Within HSE06, a (010)-oriented Sr4Ca3Au2 surface (space group No. 12) (6.2 Å slab) is found to have an electronic DOS in a window of about ±0.2 eV centered on the Fermi energy of 0.817 states/eV per atom. Within mBEEF, Ba5V5O14 (space group P-3m1) is found to have an electronic DOS in a window of about ±0.4 eV centered on the Fermi energy of 0.259 states/eV per atom, a spin polarisation of the electronic states near the Fermi level of 98.82 % and a largest local spin magnetic moment μ_spin of 2.119 Bohr magnetons. CrRu2Sn (space group No. 166) was studied in r²SCAN, where its largest local spin magnetic moment μ_spin equals 2.633 Bohr magnetons. Within HSE06, a (101)-oriented ScSnTe surface (space group No. 129) (11.1 Å slab) (remark: doubtful) is found to have a vacuum work function of 4.7 eV.